DFT results

crystal, space group, theory, result
C2H4N2O4, "P-1, No. 2", r²SCAN+rVV10, elastic constant C44 3.9 GPa; elastic constant C55 2.5 GPa; elastic constant C66 15.6 GPa; elastic constant C14 0.5 GPa; elastic constant C15 1.6 GPa; elastic constant C16 -7.4 GPa
ZrNb3V8, "P3m1, No. 156", DFT-r2SCAN, elastic constant C11 211 GPa; elastic constant C12 175 GPa; elastic constant C13 159 GPa; elastic constant C33 226 GPa; elastic constant C44 19.8 GPa; elastic constant C14 0.7 GPa
Tb3WB7, "Cmcm, No. 63", DFT-r2SCAN, elastic constant C44 161 GPa; elastic constant C55 190 GPa; elastic constant C66 159 GPa
Rb2ZnI4, "P2_1/m, No. 11", r²SCAN+rVV10, elastic constant C44 5.8 GPa; elastic constant C55 7.8 GPa; elastic constant C66 1.4 GPa; elastic constant C15 -5.2 GPa; elastic constant C25 0.6 GPa; elastic constant C35 3.1 GPa